Simulation summary

Ba2CoH6 in Fm-3m by r²SCAN => mass per unit volume 4.65 g/cc, energy above the convex hull of competing phases -27 meV atom⁻¹, crystal binding energy relative to isolated atoms 3.08 eV/atom, density of states at the Fermi level 0.13 per eV per atom
Cs2TlAgF6 in Fm-3m by r²SCAN+rVV10 => B0 53 GPa
BaAg2O2 in No. 164 by r²SCAN => mass per unit volume 7.41 g/cc, energy above the convex hull of competing phases 200 meV atom⁻¹, crystal binding energy relative to isolated atoms 3.79 eV/atom
CsLi2Sb in No. 59, temperature: 300, carriers: electrons, doping: 19 by r²SCAN => μe (AMSET, 300 K, second-best axis) 45 cm²/(V s), relative contribution of polar optical phonons to electron scattering in the pure crystal at room temperature 99 %, Fröhlich scattering rate for electrons in the pristine material at room temperature 130.9 per ps, μe (n = 10¹⁹ cm⁻³, 300 K, AMSET) 104 cm²/(V s), electrical conductivity at an electron concentration of 10¹⁹ cm⁻³ and 300 K (AMSET) 166 S/cm, n-type PF_max at room temperature (AMSET, best axis) 5.5 μW/(cm K²)
Li3AuBi in No. 11 by r²SCAN => formation energy from the elements -0.54 eV/atom
CsCl-type strontia by r²SCAN => B0 102 GPa [measured: SrO (Fm-3m): bulk modulus = 89.28 GPa (298 K, isothermal)]
Cu3Se2 in P-421m by r²SCAN (remark: the magnetic order is undecided) => magnetization M 0.11 μB per atom
Ag2ZnGeTe4 in No. 82 by r²SCAN => formation energy from the elements -0.22 eV/atom